Formula & Space group & Case & Method & Remark & Result \\
\hline
Ga2Sc6N & Fm-3m & (001)-plane biaxial strain: +1%, cell clamped out of plane & DFT-r2SCAN & - & average nearest-neighbor distance 2.380 angstrom; shortest Ga–neighbor distance in the first coordination shell 3.118 angstrom; longest Ga bond length in the first coordination shell 3.134 angstrom \\
ordered GaAs0.875Sb0.125 & P-4m2 & constrained to the In8As7Sb lattice & DFT-r2SCAN & - & average nearest-neighbor distance 2.646 angstrom; ⟨d_NN⟩ (Ga site, 4-fold coordination) 2.671 angstrom \\
trimanganese silicide (Mn3Si) & Pm-3n & constrained to the Mo3Si lattice & DFT-PBEsol & - & average nearest-neighbor distance 2.503 angstrom; ⟨d_NN⟩ (Mn site, 14-fold coordination) 2.825 angstrom \\
Al7P3As4 & R3m & on the lattice of Ga7P3As4 & DFT-r2SCAN & - & average nearest-neighbor distance 2.400 angstrom; ⟨d_NN⟩ (Al site, 4-fold coordination) 2.414 angstrom \\
ZrGe2S2Se4 & C2 & constrained to the ZrHf2S2Se4 lattice & rVV10 & - & average nearest-neighbor distance 2.566 angstrom; ⟨d_NN⟩ (Ge site, 6-fold coordination) 2.606 angstrom \\
Ca2AsPS6 & R3 & (0001)-plane biaxial strain: +1%, cell clamped out of plane & HSE06+D3 & - & average nearest-neighbor distance 2.242 angstrom; shortest Ca–neighbor distance in the first coordination shell 2.847 angstrom; longest Ca bond length in the first coordination shell 2.917 angstrom \\
ordered CdSe0.2Te0.8 & R3m & constrained to the Hg5SeTe4 lattice & DFT-r2SCAN & - & average nearest-neighbor distance 2.792 angstrom; ⟨d_NN⟩ (Cd site, 4-fold coordination) 2.815 angstrom \\
VTa2C3 & P4/nmm & constrained to the Ta2NbC3 lattice & DFT-r2SCAN & - & average nearest-neighbor distance 2.144 angstrom; ⟨d_NN⟩ (V site, 6-fold coordination) 2.205 angstrom \\
ZnFe7N2 & I4/mmm & - & DFT-r2SCAN & - & average nearest-neighbor distance 2.049 angstrom; length of lattice vector c 7.937 angstrom \\
Ti2Sn3S7Se3 & P3m1 & -1.5% uniaxial strain along [11-20] & rVV10 & doubtful: the cells may differ in a second way, such as a distortion that only some of them made, so their differences needn't come from the stated change & average nearest-neighbor distance 2.560 angstrom; shortest S–neighbor distance in the first coordination shell 2.432 angstrom \\
TiZr2TaN4 & Pmm2 & constrained to the HfZr2TiN4 lattice & DFT-r2SCAN & - & average nearest-neighbor distance 2.221 angstrom; ⟨d_NN⟩ (Ta site, 6-fold coordination) 2.206 angstrom \\
Zr2SSeTe2 & P3m1 & +1% [11-20] uniaxial strain, lateral dimensions fixed & r²SCAN+D3(BJ) & - & average nearest-neighbor distance 2.717 angstrom; shortest Zr–neighbor distance in the first coordination shell 2.564 angstrom; longest Zr bond length in the first coordination shell 2.912 angstrom \\
Pd5Ge & C2/m & constrained to the Cu5Ge lattice & DFT-r2SCAN & - & average nearest-neighbor distance 2.539 angstrom; ⟨d_NN⟩ (Pd site, 12-fold coordination) 2.574 angstrom \\
SbNTe & P21/c & (001)-plane biaxial strain: +3%, cell clamped out of plane & rVV10 & - & average nearest-neighbor distance 2.242 angstrom; shortest Te–neighbor distance in the first coordination shell 2.809 angstrom; longest Te bond length in the first coordination shell 2.948 angstrom \\
BaTaO3 & Pm-3m & on the lattice of BaScO3 & DFT-r2SCAN & - & average nearest-neighbor distance 2.261 angstrom; ⟨d_NN⟩ (Ta site, 6-fold coordination) 2.088 angstrom \\
AlB2-type hafnium diboride & - & (10-10)-plane biaxial strain: +2.25%, cell clamped out of plane & DFT-r2SCAN & - & average nearest-neighbor distance 2.052 angstrom; shortest Hf–neighbor distance in the first coordination shell 2.540 angstrom; longest Hf bond length in the first coordination shell 2.560 angstrom \\
ZrTaC2 & R3m & constrained to the TaNbC2 lattice & DFT-PBEsol & - & average nearest-neighbor distance 2.192 angstrom; ⟨d_NN⟩ (Zr site, 6-fold coordination) 2.297 angstrom \\
V3HfCN3 & Amm2 & constrained to the HfNb3CN3 lattice & DFT-r2SCAN & - & average nearest-neighbor distance 2.081 angstrom; ⟨d_NN⟩ (V site, 6-fold coordination) 2.238 angstrom \\
CrTaSiC3 & P3m1 & constrained to the TaMoSiC3 lattice & DFT-r2SCAN & - & average nearest-neighbor distance 1.978 angstrom; ⟨d_NN⟩ (Cr site, 4-fold coordination) 2.014 angstrom \\
Pb3Zn2Se5 & R3m & +2% biaxial strain in the (0001) plane, other dimensions held & r²SCAN+rVV10 & - & average nearest-neighbor distance 2.652 angstrom; shortest Pb–neighbor distance in the first coordination shell 2.878 angstrom; longest Pb bond length in the first coordination shell 2.906 angstrom \\
Cd2B & P-3m1 & constrained to the Mg2B lattice & DFT-r2SCAN & - & average nearest-neighbor distance 2.492 angstrom; avg. 1NN shell distance (Cd site) 2.938 angstrom \\
SnMo4GeC2 & P-6m2 & constrained to the Mo4AlGeC2 lattice & DFT-r2SCAN & - & average nearest-neighbor distance 2.264 angstrom; ⟨d_NN⟩ (Sn site, 12-fold coordination) 2.982 angstrom \\
Al3PAsSb & Cm & [010]–[001] shear strain: +6.75% & DFT-HSE06 & - & average nearest-neighbor distance 2.437 angstrom; shortest Al–neighbor distance in the first coordination shell 2.365 angstrom; longest Al bond length in the first coordination shell 2.639 angstrom \\
MnCrCaP2 & I-4m2 & (100)-plane biaxial strain: +3%, cell clamped out of plane & DFT-PBEsol & - & average nearest-neighbor distance 2.437 angstrom; shortest Ca–neighbor distance in the first coordination shell 3.068 angstrom; longest Ca bond length in the first coordination shell 3.278 angstrom \\